Q: What does r2SCAN+rVV10 give for In3AlN4 (Cm)?
A: The net magnetization is 0.00 μ_B/atom.

Task: estimate the HSE06 result for Pd2OCl2 (I4_1/amd).
Answer: net magnetization 0.00 μ_B/atom

Q: What does optB86b-vdW give for (NO2)PtF6 (Cmmm) (remark: the magnetic order is undecided)?
A: The net magnetization is 0.10 μ_B/atom.

Task: estimate the r²SCAN result for pyrite-type PdN2 (Pa-3).
Answer: net magnetization 0.00 μ_B/atom

Task: estimate the r2SCAN+rVV10 result for AgInS2 (Pna21).
Answer: net magnetization 0.00 μ_B/atom

Task: estimate the r²SCAN result for La4Mg3Rh2 (P2/m).
Answer: net magnetization 0.00 μ_B/atom

Task: estimate the r²SCAN result for Mo4Ru (R-3m).
Answer: net magnetization 0.00 μ_B/atom

Task: estimate the r²SCAN result for Ga4Cr2O9 (P-3c1).
Answer: net magnetization 0.00 μ_B/atom

Task: estimate the r2SCAN+rVV10 result for RbIn2Sn2 (I4/mmm).
Answer: net magnetization 0.00 μ_B/atom

Task: estimate the r²SCAN result for CsEr2Cu3Se5 (Cmcm) (remark: 4f moments left out).
Answer: net magnetization 0.00 μ_B/atom

Task: estimate the r²SCAN result for Mn2Rh (I4/mmm).
Answer: net magnetization 0.00 μ_B/atom

Q: What does HSE06 give for Mg3V2O8 (Cmce)?
A: The net magnetization is 0.00 μ_B/atom.

Q: What does r²SCAN give for NiZn4 (I4/m)?
A: The net magnetization is 0.00 μ_B/atom.

Q: What does r²SCAN give for Ho2CoC (Immm) (remark: 4f moments left out)?
A: The net magnetization is 0.00 μ_B/atom.

Q: What does r²SCAN give for Zn2Ga2O5 (Cmcm)?
A: The net magnetization is 0.00 μ_B/atom.

Q: What does r²SCAN give for NiRu3Al4 (Pmmm)?
A: The net magnetization is 0.00 μ_B/atom.

Task: estimate the r²SCAN result for Zr5AlPb3 (P63/mcm).
Answer: net magnetization 0.00 μ_B/atom

Task: estimate the r2SCAN+rVV10 result for BaPd2S4 (P21/m).
Answer: net magnetization 0.00 μ_B/atom

Q: What does r2SCAN+U give for Ca2MnWO6 (P2_1/c)?
A: The net magnetization is 0.00 μ_B/atom.

Task: estimate the r2SCAN+rVV10 result for AgNb2Te4 (C2/m).
Answer: net magnetization 0.00 μ_B/atom

Task: estimate the r2SCAN+U result for Rb2NiO2 (I4/mmm).
Answer: net magnetization 0.00 μ_B/atom

Q: What does r2SCAN+D4 give for GeH4 (P2_12_12_1)?
A: The net magnetization is 0.00 μ_B/atom.

Task: estimate the r²SCAN result for antiperovskite Ca3SnO (Pm-3m).
Answer: net magnetization 0.00 μ_B/atom

Q: What does r²SCAN give for Hg4Se3S (P-4m2)?
A: The net magnetization is 0.00 μ_B/atom.

Q: What does HSE06 give for Ca2LaTaO6 (Pc)?
A: The net magnetization is 0.00 μ_B/atom.

Q: What does r2SCAN+U give for LTO La2NiO4?
A: The net magnetization is 0.00 μ_B/atom.

Q: What does r2SCAN+rVV10 give for Y4AuTe3 (Pm-3m)?
A: The net magnetization is 0.15 μ_B/atom.

Task: estimate the r2SCANh result for ilmenite-type CuVO3 (R-3).
Answer: net magnetization 0.00 μ_B/atom

Q: What does r2SCAN+rVV10 give for BaLa2PdO5 (P4/mbm)?
A: The net magnetization is 0.00 μ_B/atom.

Q: What does r²SCAN give for Y4GeTe3 (R-3m)?
A: The net magnetization is 0.00 μ_B/atom.

Task: estimate the r²SCAN result for L12 Mg3In (Pm-3m).
Answer: net magnetization 0.00 μ_B/atom

Task: estimate the r²SCAN result for TbV2Fe10 (Immm) (remark: 4f moments left out).
Answer: net magnetization 1.52 μ_B/atom
Measurements on TbV2Fe10 (ThMn12 type, I4/mmm) find a saturation moment per atom of 0.609 μB (4.2 K).